r2SCAN+rVV10 predicts that InNi$_{2}$TiZrSb (Fdd2, no. 43) (remark: doubtful) has a CBM effective mass of 0.63 m₀.
r2SCAN meta-GGA predicts that a sheet of Mo$_{2}$S$_{2}$SeTe (Pm, no. 6) (1L) has a CBM effective mass of 0.55 m₀.
r2SCAN meta-GGA gives Mg$_{2}$BeTe$_{2}$Se (Cm, no. 8) a CBM effective mass of 0.25 m₀.
DFT (PBEsol) gives LaTlSSe (R3m) a CBM effective mass of 0.94 m₀.
HSE06 hybrid DFT predicts that TiMnF$_{6}$ (Fm-3m, no. 225) (remark: doubtful) has a CBM effective mass of 3.61 m₀.
r2SCAN+D3(BJ) gives ordered HfS$_{1.4}$Se$_{0.6}$ (Cm, no. 8) (remark: doubtful) a CBM effective mass of 0.58 m₀.
HSE06+D3(BJ) predicts that YBr$_{3}$ (R-3, no. 148) (remark: doubtful) has a CBM effective mass of 1.57 m₀.
DFT-LDA predicts that a sheet of VTe2H (R3m) (1 layer) has a CBM effective mass of 0.60 m₀.
vdW-DF2 predicts that Rb2GeClIBr2 (Immm) has a CBM effective mass of 0.18 m₀.
DFT-LDA predicts that Pb$_{5}$SSe$_{2}$Te$_{2}$ (I4mm, no. 107) has a CBM effective mass of 1.02 m₀.
vdW-DF-C09 gives ZnCd2HgTe4 (P-42m) a CBM effective mass of 0.03 m₀.
HSE06 hybrid DFT predicts that Zn$_{5}$MgCd$_{2}$Te$_{8}$ (Cm, no. 8) has a CBM effective mass of 0.12 m₀.
r2SCAN meta-GGA predicts that YSc2N3 (Pmmn) (remark: doubtful) has a CBM effective mass of 0.22 m₀.
r2SCAN meta-GGA gives CdK$_{2}$Cl$_{4}$ (C2/m, no. 12) a CBM effective mass of 0.46 m₀.
r2SCAN+D3(BJ) gives SbSeCl (C2/m, no. 12) a CBM effective mass of 0.36 m₀.
r2SCAN meta-GGA predicts that orthorhombic SnMgN$_{2}$ has a CBM effective mass of 0.18 m₀.
r2SCAN meta-GGA gives K$_{4}$CuAgSbBi (Cm, no. 8) (remark: doubtful: two programs disagree under PBEsol) a CBM effective mass of 0.33 m₀.
DFT (PBEsol) gives Rb$_{2}$TeO$_{2}$F$_{4}$ (C2/m, no. 12) a CBM effective mass of 0.81 m₀.
HSE06 hybrid DFT predicts that BiPbPO$_{5}$ (P-1, no. 2) has a CBM effective mass of 0.72 m₀.
DFT-LDA predicts that AlHg$_{2}$AgS$_{4}$ (I-42m, no. 121) has a CBM effective mass of 0.07 m₀.
DFT (PBEsol) gives Ga$_{2}$In$_{2}$B$_{4}$AsP$_{7}$ (P1, no. 1) (remark: doubtful: the gap is so narrow that the bands may be inverted) a CBM effective mass of 0.38 m₀.
DFT (PBEsol) gives ZnCsAs (C2/m, no. 12) (remark: doubtful) a CBM effective mass of 0.20 m₀.
DFT (PBEsol) predicts that Cu$_{2}$SrBaO$_{8}$ (P1, no. 1) (remark: doubtful: it relaxed to a cell whose proportions differ from the given one's by over 8%) has a CBM effective mass of 1.67 m₀.
DFT (PBEsol) gives ZrCaO$_{3}$ (Cmcm, no. 63) a CBM effective mass of 0.77 m₀.